DFT results

Compound	Symmetry	Case	Functional	Remark	Result
Mo3Nb2Ta	Amm2	(010) slab, 8.0 Å thick layer	r²SCAN	-	work function φ 3.73 eV
IrB2	Pmmn	(100) surface, 7.8 Å film	HSE06	-	work function φ 5.23 eV
O4RuTi	P21/c	-	MACE-MPA-0 (machine-learned potential)	-	K_0 219 GPa
Cu3ScY2	P4/mmm	V_Y⁰ defect, 24-site supercell, all Δμ = 0 relative to the elemental phases	HSE06	doubtful: it includes the strain energy of another functional's geometry	E_form 2.28 eV
AlCa2Sr	-	film, in (110) orientation,, ~8 Å thick, indexed on the ordered crystal's axes, outermost Ca replaced by La	r²SCAN	-	electronic DOS in a window of about ±0.2 eV centered on the Fermi energy 1.111 states/eV per atom
Ga2HfMo2	-	film, in (100) orientation,, ~10 Å thick, indexed on the ordered crystal's axes, outermost Ga replaced by Sn	GGA-PBEsol	-	work function φ 4.48 eV
FeIn7Se8	Pm	middle dopant pair	r2SCAN+D3(BJ)	-	shortest Fe···Fe pair distance d_min 4.031 Å
Ga2GeLaPd	C2	-	GGA-PBEsol	doubtful: it relaxed to a cell whose proportions differ from the given one's by over 8%	electronic DOS in a window of about ±0.4 eV centered on the Fermi energy 0.263 states/eV per atom
Hg6MgTe7	Cm	As_Te defect (site 7 of 7), 1 out of 21	PBEsol+D3	-	substitutional energy 0.82 eV
LiBa2RuO6	Fm-3m	Sr substituting for Ba, 1 in 8	MS0	-	electronic DOS in a window of about ±0.4 eV centered on the Fermi energy 0.378 states/eV per atom; near-E_F spin polarization 69.30 %; net spin magnetic moment per cell 3.94 μB; highest spin moment of any atom 0.682 μB
ordered Cd0.4Zn0.6S	Cm	-	r²SCAN	-	lattice parameter along the a axis 13.12 Å; unit-cell parameter b 3.922 Å; unit-cell parameter c 9.675 Å
β-InSe	-	B_Se defect, 1 out of 16	r2SCAN+rVV10	-	net spin magnetic moment per cell 1 μB; highest spin moment of any atom 0.296 μB